{"compound": "non-crystalline Al0.59Ba0.19Sr0.15Ca0.07O0.803N0.328", "method": "r²SCAN with HSE06's shift", "remark": "a learned potential made the glass", "calculated Eg (Tauc) [eV]": 3.781, "n (λ = 633 nm)": 1.884}
{"compound": "amorphous Al70Mg20Ti10 oxide", "method": "r²SCAN with HSE06's shift", "remark": "a learned potential made the glass", "calculated Eg (Tauc) [eV]": 4.536, "n (λ = 633 nm)": 1.737}